{"compound": "ZrCu2P2", "space_group": "P-3m1", "system": "+1.5% uniaxial strain along [0001]", "method": "PET-OMat-S (machine-learned potential)", "E_strained − E_unstrained [meV per atom]": 1.557, "uniaxial stress σ (positive in tension) [GPa]": 2.131}
{"compound": "M-yttrium tantalate", "method": "r²SCAN", "lowest ω_opt(Γ) (< 0 if imaginary) [1/cm]": 114.5, "Tr(κL)/3 at 300 K [W m⁻¹ K⁻¹]": 5.463, "directionally averaged lattice thermal conductivity at 300 K without isotope scattering [W m⁻¹ K⁻¹]": 5.465}
{"compound": "CaNa2Cl4", "space_group": "C2/m", "method": "PBEsol", "E_form [eV per atom]": -2.09}
{"compound": "zirconium monotelluride", "space_group": "P-6m2", "method": "r²SCAN", "remark": "without LO-TO splitting", "maximum zone-center phonon frequency (no LO-TO splitting) [1/cm]": 203}
{"compound": "NiAuHf2", "space_group": "Amm2", "method": "HSE06", "DOS within ~0.2 eV of EF [states/eV per atom]": 0.553, "⟨vF⟩ [10⁵ m/s]": 3.790}
{"compound": "BaB2SiO6", "space_group": "R-3", "method": "WC", "computed band-gap energy [eV]": 4.78}
{"compound": "PbRb2I4", "space_group": "C2/m", "method": "MACE-MPA-0 (machine-learned potential)", "Voigt–Reuss–Hill shear modulus [GPa]": 5.25, "aggregate Young's modulus Y (VRH) [GPa]": 13.69, "νH": 0.303, "longitudinal wave speed cL in a polycrystal [km s⁻¹]": 2.070, "transverse sound velocity vt of the polycrystalline aggregate [km s⁻¹]": 1.101, "Debye temperature (elastic) [K]": 100.4}
{"compound": "InCu2Au", "space_group": "I-4m2", "method": "r²SCAN", "E_form [eV per atom]": -0.06}
{"compound": "CuAuAl2S4", "space_group": "I-4", "method": "PBEsol", "average volume per atom [Å^3/atom]": 19.2}
{"compound": "Mo2PtWS8", "space_group": "P-6m2", "method": "rVV10", "DOS within ~0.4 eV of EF [states/eV per atom]": 0.255, "Voigt–Reuss–Hill shear modulus [GPa]": 27.93, "aggregate Young's modulus Y (VRH) [GPa]": 71.06, "c11 [GPa]": 165.8, "c12 [GPa]": 54.59, "c13 [GPa]": 15.78}
{"compound": "Ge2SSe2Te", "space_group": "P3m1", "method": "r2SCAN+rVV10", "lowest ω_opt(Γ) (< 0 if imaginary) [1/cm]": 21.51}
{"compound": "BeCd2MgS4", "space_group": "Pm", "method": "r²SCAN", "computed band-gap energy [eV]": 2.47}
{"compound": "tungsten trioxide", "space_group": "P4/nmm", "method": "HSE06", "computed band-gap energy [eV]": 1.76, "measured": "WO3 (P21/c): band gap 2.7 eV (indirect)"}
{"compound": "WAu5", "space_group": "Cmmm", "method": "OFR2", "E_form [eV per atom]": 0.37}
{"compound": "Al5InP3Sb3", "space_group": "P3m1", "method": "r²SCAN", "lowest ω_opt(Γ) (< 0 if imaginary) [1/cm]": 30.84}
{"compound": "AlCoIrZr", "space_group": "F-43m", "method": "r²SCAN", "remark": "without LO-TO splitting", "maximum zone-center phonon frequency (no LO-TO splitting) [1/cm]": 284}